Computed values

When cubic LaNiO3 (space group Pm-3m, cubic) is calculated with r2SCAN+U, the average Bader charge of La is 2.18 e, the average Bader charge of Ni is 1.46 e and the average Bader charge of O is -1.21 e.